Ag2InCl5 (Cm) by r2SCAN → r2SCAN gap without SOC 1.95 eV
TaNb14Pd (Cmmm) by r2SCAN → nearest-neighbour Nb–Nb distance 2.79 Å, nearest-neighbour Ta–Nb distance 2.80 Å, nearest-neighbour Nb–Pd distance 2.83 Å
BiCdSe2Br (Pnma) by r²SCAN+rVV10 → average net Bader charge per Bi atom 1.17 e, average net Bader charge per Cd atom 0.96 e, average net Bader charge per Se atom -0.76 e, average net Bader charge per Br atom -0.61 e
Ca8Pd2Au3 (Cmmm) by r2SCAN → R at λ = 450 nm 55 %, R at λ = 550 nm 65 %, R at λ = 633 nm 73 %, R at λ = 650 nm 73 %
InSnSb2 (R-3m) by r²SCAN+rVV10 → unscreened plasma frequency 7.52 eV, √⟨v_F²⟩ 10.5 ×10⁵ m/s, ρ_0λ product 9.87 ×10⁻¹⁶ Ω m²
Zr5TiPd4 (P4/mmm) by r2SCAN → principal component of the electric field gradient at the titanium site 3.23 ×10²¹ V/m², titanium electric field gradient (EFG) asymmetry parameter 0.00, magnitude of e²qQ/h at the Ti site 19.3 MHz, maximum titanium nuclear quadrupole resonance (NQR) frequency 4.14 MHz
Pd5BiAs (P4/mmm) by r2SCAN → real permittivity ε′ at 633 nm -3.9, imaginary dielectric function ε_2(633 nm) 23
SrPd4Sn2 (P42/mnm) by r2SCAN → computed band-gap energy (incl. SOC) 0.00 eV
BaGaSi (P63/mmc) by r2SCAN → average QTAIM atomic volume of Ba 28.8 Å³, average QTAIM atomic volume of Ga 23.8 Å³, average QTAIM atomic volume of Si 27.5 Å³
Ag3SnCl7 (Cm) by r²SCAN+rVV10 → hull distance 57 meV atom⁻¹, energy of cohesion 2.88 eV/atom, density ρ 4.36 g cm⁻³, formation energy E_f calculated with spin–orbit coupling (SOC) -0.866 eV/atom
ScRh2Ge (P4/mmm) by r2SCAN → computed band-gap energy 0.00 eV
SnO (I4/m) by r²SCAN+rVV10 → conduction-band effective mass 0.81 mₑ
VCoNi14 (Amm2) by r2SCAN → J_s 0.63 T, degree of spin polarisation at the Fermi energy -68 %
LaCu3P2 (C2/m) by r2SCAN → n(La 5d) per atom summed over filled states 2.1, n(La 4f) per atom summed over filled states 0.2, occupied La 4f band center relative to the Fermi level -2.02 eV, n(Cu 3d) per atom summed over filled states 9.7, occupied Cu 3d band center relative to the Fermi level -3.53 eV, n(P 3p) per atom summed over filled states 4.1
Co2NiZn (P4mm) by r2SCAN → maximum spin moment within an atomic sphere 2.02 μB
Li4HfTiO6 (C2) by r²SCAN with spin–orbit coupling → spin splitting of the valence band 3 meV, conduction-band spin splitting Δ_c 0.00 meV
NaGa2PaBr8 (P2/m) by r²SCAN+rVV10 → density of states effective mass for electrons 28 mₑ, N_c at 300 K 3.7e+21 cm^-3, spacing of the two lowest CBs 0.18 eV, effective mass of holes 2.0 mₑ, in-plane m_h* 2.3 mₑ, effective hole mass for density of states calculations 2.0 mₑ
Ni3SiB (C2/m) by r2SCAN → interband contribution to ε_2 at 0.5 eV 30, interband contribution to ε_2 at 0.75 eV 32, interband contribution to ε_2 at 1 eV 34, interband contribution to ε_2 at 1.25 eV 36, interband contribution to ε_2 at 1.5 eV 29, interband contribution to ε_2 at 2 eV 20
Y5Pt2Ge5 (C2/m) by r2SCAN → computed band-gap energy (incl. SOC) 0.00 eV
Nb2Ga3Al4 (C2/m) by r2SCAN → elastic stiffness constant C46 -11.7 GPa
SrNiSn (C2/m) by r2SCAN → magnitude of e²qQ/h at the Ni site 12.1 MHz, maximum nickel nuclear quadrupole resonance (NQR) frequency 6.75 MHz, principal component of the electric field gradient at the tin site 17.6 ×10²¹ V/m², tin electric field gradient (EFG) asymmetry parameter 0.88
Fr5AgSb2 (R-3m) by r²SCAN+rVV10 shifted to the HSE06 gap → RI at 589 nm (polarization ⊥ c) 3.38, refractive index at 589 nm for light polarized along c 4.30
Ti4WBi2 (I4/mcm) by r2SCAN → n(Bi 6p) per atom summed over filled states 3.8, occupied Bi 6p band center relative to the Fermi level -2.81 eV
La2MgCo2 (Cmmm) by r2SCAN → normalized volume derivative of the magnetic moment, (V/M)(dM/dV) 0.79, bulk modulus B 42.1 GPa